## Mg$_{3}$BiSb$_{5}$ in I2$_{1}$2$_{1}$2$_{1}$
hybrid DFT (HSE06) results
calculated least direct gap: 1.22 eV